Computed values

| formula | space group | case | method | remark | result | experiment |
|---|---|---|---|---|---|---|
| Sc2CoGa8(113) | P4/mmm | - | RPBE | - | adsorption energy of whole N2 in RPBE -0.53 eV | - |
| PdF2-type magnesium fluoride | - | - | hybrid DFT (HSE06) | - | computed least direct gap 9.39 eV | MgF2 (P42/mnm): band gap = 12.0 eV |
| Zr2CN | R-3m | - | DFT-PBEsol | - | density 7.05 g/cm³; energy above competing phases 8 meV/atom; states at Fermi level 0.25 per eV per atom | - |
| ZrBe8Sn7As12P4(011) | P1 | - | DFT (r2SCAN) | perhaps lowered by a distortion | surface energy 0.92 J/m² | - |
| sodium plumbite(011) | P-1 | - | r2SCAN+rVV10 | - | surface energy 0.32 J/m² | - |
| Ca2CoRu3B4 | C2 | - | DFT (r2SCAN) | - | volume 13.8 Å³ per atom | - |
| NaInSe2(10-14) | R-3m | - | DFT (r2SCAN) | - | ionization potential 5.42 eV | - |
| Hf3CuGa3 | Cmcm | - | DFT (r2SCAN) | - | shear modulus 69 GPa; Young's modulus 178 GPa | - |
| Zr4SiC3 | P6_3/mmc | neutral silicon vacancy | DFT (r2SCAN) | - | change of the net moment by a vacancy 0.00 μB | - |
| Ag3Hg2In3Te8 | P-4 | - | DFT (r2SCAN) | - | density 6.30 g/cm³; energy above competing phases 2 meV/atom; cohesive energy 2.51 eV/atom | - |
| Y4ScN5 | I4/m | interstitial helium atom | DFT (r2SCAN) | - | binding energy of one added He atom -2.27 eV; volume that one added He atom takes up 5.1 Å³; change of the cell's net moment with one He atom added 0.00 μB | - |
| Tb3GaO6 | Cmc21 | (221) surface | DFT (r2SCAN) | may be polar | surface energy 1.28 J/m² | - |
| KCu4S4 | P-3m1 | - | DFT (r2SCAN) | - | bulk modulus 66 GPa | - |
| Sc6N5 | C2/m | - | DFT (LDA) | - | bulk modulus 187 GPa | - |
| ZrGe2 | Cmcm | - | DFT-PBEsol | - | net moment 0.00 μB per atom | - |
| gamma-pentaniobium trisilicide | - | interstitial phosphorus atom | DFT (r2SCAN) | - | binding energy of one added P atom 2.89 eV; volume that one added P atom takes up 10.2 Å³; change of the cell's net moment with one P atom added 0.00 μB | - |
| InGa2AlO6 | Cm | - | hybrid DFT (HSE06) | - | energy of formation -2.13 eV per atom | - |
| Ti3Ga3Al2 | Pmmm | - | DFT (r2SCAN) | - | net moment 0.00 μB per atom | - |
| TiPt8 | I4/mmm | - | r2SCAN+rVV10, for its lowest face | - | surface energy 2.26 J/m²; work function 5.48 eV | - |
| La2Rh2Cd(310) | P4/mbm | - | DFT (LDA) | - | surface energy 1.10 J/m² | - |
| CuNbO3F(010) | P-1 | - | r2SCAN+U | - | ionization potential 7.76 eV | - |
| K2MgTe2 | Ibam | - | DFT (r2SCAN) | - | energy of formation -1.25 eV per atom | - |
| Zr5Ti7O24 | Pc | - | hybrid DFT (HSE06) | - | computed band gap 4.82 eV | - |
| Y5Ir2Au | I4/mcm | - | DFT (r2SCAN) | - | elongation of the equilibrium shape 1; flatness of the equilibrium shape 1.29; share of the equilibrium shape on its main form of face 22 %; mean surface energy of the equilibrium shape 1.11 J/m²; formation energy of a 5 nm particle -0.598 eV per atom; sphericity of the equilibrium shape 0.95 | - |
| Cd12Zn3SnSe16 | I-43m | - | r2SCAN+rVV10 | - | net moment 0.00 μB per atom | - |
| YMgCu10 | Pmmm | interstitial hydrogen atom | DFT (r2SCAN) | - | binding energy of one added H atom 0.01 eV; volume that one added H atom takes up 2.2 Å³; change of the cell's net moment with one H atom added 0.00 μB | - |
| Cd3Zn2TeSe4 | Imm2 | - | HSE06 with spin-orbit coupling | - | computed band gap 1.20 eV | - |
| GaAlN2 | Pna2_1 | - | DFT (r2SCAN) | - | volume 10.9 Å³ per atom | - |
| CrPd8 | I4/mmm | (411) surface | DFT (r2SCAN) | - | surface energy 1.71 J/m² | - |
| La3Ni4Ga2 | C2/m | - | r2SCAN+rVV10 | - | bulk modulus 89 GPa | - |
| Li6ZnGa2 | Cmcm | - | DFT (r2SCAN) | - | bulk modulus 33 GPa | - |
| Y2GaTe | Cmcm | - | hybrid DFT (HSE06) | - | computed band gap 0.00 eV | - |